Computed values

tantalum arsenide (TaAs) in I4_1md, (100) surface, 5.1 Å slab; DFT (PBE) (remark: doubtful: it includes the strain energy of another functional's geometry); specific surface energy: 2.3 J/m^2